LAK run on GaAl5As5Sb in Pm, neutral As vacancy (site 4 of 5), 48-atom cell finished: net spin moment of the cell = 1 μB, largest spin moment on one atom = 0.068 μB
DFT-PBEsol run on Gd3Cu3Sb4 in I-43d, neutral Cu vacancy, 40-atom cell (remark: doubtful) finished: net spin moment of the cell = 83.61 μB, largest spin moment on one atom = 6.950 μB